| Formula | Space group | Case | Functional | Remark | ΔE_sub [eV] |
|---|---|---|---|---|---|
| HfV2O7 | Pa-3 | Zr substituting for Hf, 1 in 4 | r²SCAN | doubtful | 0.23 |
| Ir3Sn7 | Im-3m | nickel replacing iridium (NiIr), sublattice concentration 1/12 | HSE | - | 1.56 |
| O8Sr3V2 | R-3m | hafnium replacing vanadium (Hf_V), sublattice concentration 1/4 | r²SCAN | doubtful | 2.28 |
| IPoSb | C2/m | silicon replacing antimony (SiSb), sublattice concentration 1/12 | HSE06+D3(BJ) | - | 1.29 |
| C2PSbSc4 | P-6m2 | bismuth replacing antimony (BiSb), sublattice concentration 1/4 | r2SCAN-L | doubtful: it includes the strain energy of another functional's geometry | 0.29 |
| NpOSe | P4/nmm | antimony replacing selenium (SbSe), sublattice concentration 1/8 | MACE-MPA-0 (machine-learned potential) | - | 1.70 |
| CaCu2Si | P63/mmc | platinum replacing copper (PtCu), sublattice concentration 1/16 | optB88-vdW | doubtful: it includes the strain energy of another functional's geometry | -1.14 |
| Al2AuZr2 | P4/mbm | platinum replacing gold (PtAu), sublattice concentration 1/8 | SevenNet-0 (machine-learned potential) | - | -0.95 |
| LaRhPdGa2 | I-4m2 | Ge substituting for Ga, 1 in 10 | HSE | - | -0.17 |
| KNa2SbCl6 | R3 | Pb substituting for Na (site 1 of 2), 1 in 8 | MACE-MPA-0 (machine-learned potential) | - | 1.73 |
| C2N4SrZn | P21/m | aluminum replacing carbon (AlC) (site 1 of 2), sublattice concentration 1/8 | SevenNet-l3i5 (machine-learned potential) | - | 2.65 |
| V2GaC | P63/mmc | As substituting for Ga, 1 in 8 | r2SCAN+rVV10 | - | 0.13 |